LAK ΔSCF on r2SCAN geometries run on monoclinic HfO2(010) between TiN(001) electrodes with 3.7 more O per nm², Hf atom (bonded to 6 O at 2.04 to 2.16 Å; 3.4 Å into the monoclinic HfO2(010) from the electrode's outer plane) in a stack (remark: atoms' shifts narrowly missed their lab check; one small model of the interface; a final state screened by an electron from the metal, up to 1 eV under the poorly screened one; the oxide's binding energies are probably too high) finished: ΔEB(Hf 4f) relative to HfF4 vapor (solid referred to the Fermi level, vapor to the vacuum level) = -8.16 eV
LAK ΔSCF on r2SCAN geometries run on Ti3AlC(001)/monoclinic HfO2(001)/Ti3AlC(001), Hf atom (bonded to 5 O at 1.98 to 2.25 Å; 2.7 Å into the monoclinic HfO2(001) from the electrode's outer plane) in a stack (remark: atoms' shifts narrowly missed their lab check; one small model of the interface; the stack's own moments are left out; a final state screened by an electron from the metal, up to 1 eV under the poorly screened one; the oxide's binding energies are probably too high) finished: ΔEB(Hf 4f) relative to HfF4 vapor (solid referred to the Fermi level, vapor to the vacuum level) = -9.04 eV
LAK ΔSCF on r2SCAN geometries run on amorphous HfO2 MIM capacitor with Pt(111) electrodes, Hf atom (bonded to 4 O at 1.94 to 2.14 Å and 1 Pt at 2.63 Å; 2.3 Å into the amorphous HfO2 from the electrode's outer plane) in a stack (remark: atoms' shifts narrowly missed their lab check; one small model of the interface; the stack has a lower, rebuilt form; the oxide's binding energies are probably too high) finished: ΔEB(Hf 4f) relative to HfF4 vapor (solid referred to the Fermi level, vapor to the vacuum level) = -9.78 eV
LAK ΔSCF on r2SCAN geometries run on amorphous HfO2 between W(110) electrodes with 6.2 more O per nm², Hf atom (bonded to 6 O at 2.01 to 2.16 Å; 3.4 Å into the amorphous HfO2 from the electrode's outer plane) in a stack (remark: atoms' shifts narrowly missed their lab check; one small model of the interface; the stack has a lower, rebuilt form; a final state screened by an electron from the metal, up to 1 eV under the poorly screened one; the oxide's binding energies are probably too high) finished: ΔEB(Hf 4f) relative to HfF4 vapor (solid referred to the Fermi level, vapor to the vacuum level) = -8.16 eV
PBEsol ΔSCF on r2SCAN geometries run on orthorhombic Hf0.5Zr0.5O2 sandwiched between two TiN(111) electrodes with 5.6 extra O/nm², Hf atom (bonded to 1 H at 1.95 Å and 5 O at 2.04 to 2.17 Å; bonded to the added H; 3.0 Å into the orthorhombic Hf0.5Zr0.5O2 from the electrode's outer plane that the polarization points towards) at interstitial H (2.5 Å into the orthorhombic Hf0.5Zr0.5O2 from the electrode's outer plane that the polarization points towards) in a stack (remark: atoms' shifts narrowly missed their lab check; one small model of the interface; the oxide has a head-to-head domain wall; a final state screened by an electron from the metal, up to 1 eV under the poorly screened one; the oxide's binding energies are probably too high) finished: ΔEB(Hf 4f) relative to HfF4 vapor (solid referred to the Fermi level, vapor to the vacuum level) = -8.56 eV